GaS (R-3m) / PBE+D3(BJ) / lowest Γ-point phonon frequency excluding acoustic modes (imaginary reported as negative): 70.48 cm⁻¹
RbO₄I (F-43m) / MACE-MPA-0 (machine-learned potential) / lowest Γ-point phonon frequency excluding acoustic modes (imaginary reported as negative): -84.45 cm⁻¹
Sc4InN5 (R-3m) / PBEsol / lowest Γ-point phonon frequency excluding acoustic modes (imaginary reported as negative): 100.4 cm⁻¹
La4Zr3O12 (R-3) / MACE-MPA-0 (machine-learned potential) / lowest Γ-point phonon frequency excluding acoustic modes (imaginary reported as negative): 58.27 cm⁻¹
Sr₂ZnN₂ (I4/mmm) / PBEsol / lowest Γ-point phonon frequency excluding acoustic modes (imaginary reported as negative): 110.1 cm⁻¹
alpha-GeTe (R3m), +1.6% biaxial strain in the (11-20) plane, other dimensions held / PBEsol / lowest Γ-point phonon frequency excluding acoustic modes (imaginary reported as negative): 78.74 cm⁻¹
ScAlO₃ (R3c) / PBEsol / lowest Γ-point phonon frequency excluding acoustic modes (imaginary reported as negative): 236.0 cm⁻¹
ordered GaP₀.₂₅As₀.₅Sb₀.₂₅ (I-42m) / GFN1-xTB (tight binding) / lowest Γ-point phonon frequency excluding acoustic modes (imaginary reported as negative): 54.15 cm⁻¹
ordered In₀.₅Al₀.₅P₀.₅As₀.₅ (P3m1), +1% biaxial strain in the (0001) plane, other dimensions held / PBEsol / lowest Γ-point phonon frequency excluding acoustic modes (imaginary reported as negative): 59.76 cm⁻¹
ordered Ge₀.₁Si₀.₉ (R3m) / PET-OMAD-S (machine-learned potential) / lowest Γ-point phonon frequency excluding acoustic modes (imaginary reported as negative): 64.18 cm⁻¹
HfO2 (P42/nmc), -2.4% biaxial strain in the (100) plane / PET-MAD-S 1.6 (machine-learned potential) / lowest Γ-point phonon frequency excluding acoustic modes (imaginary reported as negative): -79.08 cm⁻¹
Nb3Al5 (Pmmm) / MACE-MPA-0 (machine-learned potential) / lowest Γ-point phonon frequency excluding acoustic modes (imaginary reported as negative): 131.8 cm⁻¹